1. CuGa5Se8 in #111: r²SCAN one-dimensional rms displacement of Cu atoms at 0 K 0.054 Å, one-dimensional rms displacement of Ga atoms at 0 K 0.044 Å, one-dimensional rms displacement of Se atoms at 0 K 0.043 Å
2. Ba3YFe2O9 in P3m1: r²SCAN+U one-dimensional rms displacement of Ba atoms at 0 K 0.038 Å, one-dimensional rms displacement of Y atoms at 0 K 0.033 Å, one-dimensional rms displacement of Fe atoms at 0 K 0.036 Å, one-dimensional rms displacement of O atoms at 0 K 0.061 Å
3. SrGaTaO5 in C2/c: r²SCAN one-dimensional rms displacement of Sr atoms at 0 K 0.043 Å, one-dimensional rms displacement of Ga atoms at 0 K 0.036 Å, one-dimensional rms displacement of Ta atoms at 0 K 0.028 Å, one-dimensional rms displacement of O atoms at 0 K 0.057 Å
4. NiTi2S4 in C2/m: r²SCAN one-dimensional rms displacement of Ni atoms at 0 K 0.048 Å, one-dimensional rms displacement of Ti atoms at 0 K 0.046 Å, one-dimensional rms displacement of S atoms at 0 K 0.047 Å
5. Ba7Bi(BO3)6 in #148: r²SCAN one-dimensional rms displacement of Ba atoms at 0 K 0.040 Å, one-dimensional rms displacement of Bi atoms at 0 K 0.031 Å, one-dimensional rms displacement of B atoms at 0 K 0.056 Å, one-dimensional rms displacement of O atoms at 0 K 0.066 Å
6. SrPdP in P63/mmc: r²SCAN one-dimensional rms displacement of Sr atoms at 0 K 0.043 Å, one-dimensional rms displacement of Pd atoms at 0 K 0.041 Å, one-dimensional rms displacement of P atoms at 0 K 0.054 Å
7. Ba2Ge in #62: r²SCAN one-dimensional rms displacement of Ba atoms at 0 K 0.047 Å, one-dimensional rms displacement of Ge atoms at 0 K 0.052 Å
8. In6ReO12 in #148: r²SCAN one-dimensional rms displacement of In atoms at 0 K 0.035 Å, one-dimensional rms displacement of Re atoms at 0 K 0.026 Å, one-dimensional rms displacement of O atoms at 0 K 0.058 Å
9. AgScHfS4 in #74: r²SCAN one-dimensional rms displacement of Ag atoms at 0 K 0.047 Å, one-dimensional rms displacement of Sc atoms at 0 K 0.049 Å, one-dimensional rms displacement of Hf atoms at 0 K 0.035 Å, one-dimensional rms displacement of S atoms at 0 K 0.050 Å
10. L12 Fe3Ga in #221: r²SCAN one-dimensional rms displacement of Fe atoms at 0 K 0.040 Å, one-dimensional rms displacement of Ga atoms at 0 K 0.038 Å
11. potassium hexafluoroosmate(V) in #148: r²SCAN one-dimensional rms displacement of K atoms at 0 K 0.068 Å, one-dimensional rms displacement of Os atoms at 0 K 0.037 Å, one-dimensional rms displacement of F atoms at 0 K 0.072 Å
12. chalcopyrite zinc tin antimonide: r²SCAN+rVV10 one-dimensional rms displacement of Zn atoms at 0 K 0.050 Å, one-dimensional rms displacement of Sn atoms at 0 K 0.040 Å, one-dimensional rms displacement of Sb atoms at 0 K 0.040 Å